Simulation summary

InAl6P6As (R3m) by r2SCAN -> formation energy -0.66 eV per atom
Na2AcBiSe4 (P2/m) by HSE06 (remark: without LO-TO splitting) -> highest zone-center phonon 168 cm⁻¹
Zn2SnSe4 (I-4), at 3 GPa by r2SCAN -> volume 24.0 Å³ per atom
LaBiFe2O6 (R32) by HSE06 -> magnetic moment 1.00 μB per atom
Ba2STe (R-3m) by r2SCAN (remark: without LO-TO splitting) -> highest zone-center phonon 172 cm⁻¹
CuO (P3_221) by HSE06+D3(BJ) -> calculated band gap 0.00 eV
CuAu-ordered CuInS2 (P-4m2) by AFQMC -> cohesive energy 3.722 eV/atom
Ge4S3Te (R3m) by LDA -> formation energy -0.06 eV per atom
LiNbSO6 (R3) by TASK -> electron effective mass 0.88 electron masses
Ge6SiC (R3m), +0.5% uniaxial strain along [0001] by r²SCAN+rVV10 -> volume 19.6 Å³ per atom
In6N2P2SbAs (P1) by PBEsol -> formation energy 0.01 eV per atom
RbCdCl2Br (P4/mmm) by HSE06 -> highest zone-centre vibration of the computed cell 261.8 cm⁻¹
Li2LaAgI6 (P-3m1) by PET-MAD-S 1.6 (machine-learned potential) -> elastic constant C11 17.41 GPa, elastic constant C12 14.54 GPa, elastic constant C13 5.86 GPa, elastic constant C33 17.66 GPa, elastic constant C44 -0.45 GPa
PtB (I4/mmm) by BEEF-vdW -> density of states within about 0.2 eV of the Fermi level 0.113 states/eV per atom, Drude plasma energy (mean over directions) 3.503 eV, Drude plasma energy (in the basal plane) 3.944 eV, Drude plasma energy (along c) 2.390 eV, resistivity times mean free path, ρλ (mean over directions) 33.96 10⁻¹⁶ Ω m², resistivity times mean free path, ρλ (in the basal plane) 28.29 10⁻¹⁶ Ω m²
LiZn2GaS4 (I-42m) by SevenNet-l3i5 (machine-learned potential) (remark: without LO-TO splitting) -> highest zone-center phonon 386 cm⁻¹
MoRuIrO6 (P3m1), +1% biaxial strain in the (0001) plane by mBEEF -> volume 9.8 Å³ per atom
PtNiAl2 (Fm-3m) by PBEsol -> bulk modulus 188 GPa
Ag2CdGeS4 (I-42m), on the lattice of Ag2CdSnS4 by PBEsol -> lowest optical phonon at the zone centre (negative if imaginary) 43.40 cm⁻¹
RbNaZn2P2 (P4mm) by r²SCAN+D4 -> volume 22.5 Å³ per atom
B2 NiAl (Pm-3m), -1% uniaxial strain along [110] by PBEsol (remark: without LO-TO splitting) -> highest zone-center phonon 312 cm⁻¹
Sn3Ge2Si3 (P3m1), at 0.5 GPa by LDA -> calculated band gap 0.00 eV
Zn2Cd2SeS3 (P1) by r2SCAN -> electron effective mass 0.15 electron masses
BaSrSe2O6 (R-3) by LDA -> electron effective mass 1.08 electron masses
Sr2CdH6 (Fm-3m) by LDA -> lowest optical phonon at the zone centre (negative if imaginary) 28.36 cm⁻¹, birefringence (extraordinary less ordinary index) 0.000